DFT results

formula & space group & theory & calculated smallest direct gap [eV] & median energy of the optical transitions [eV] \\
\hline
B8N2AsP3Sb2 & C2, monoclinic & evGW0@PBEsol & 1.867 & 5.961 \\